Simulation summary

HSE predicts that Pb substituting for Y in YB6 (Pm-3m) (1 in 8) has an energy of substitution of 4.4 eV.

HSE predicts that a neutral Ti-site vacancy (V_{Ti}) in LaTi₂Ir₂ (I4/mmm, no. 139) (vs. pure elements, 25 atoms/cell) (remark: doubtful: it includes the strain energy of another functional's geometry) has an energy of formation of 3.2 eV.

r2SCAN+rVV10 predicts that an As substitutional on Ge (As_{Ge}) in YNi₂GeP (I4mm, no. 107) (site fraction 1/5) has an energy of substitution of -0.2 eV.

r²SCAN gives the NbVO₅ (010) surface (P2₁/m, no. 11) (3.7 Å slab) an electron affinity of 4.8 eV.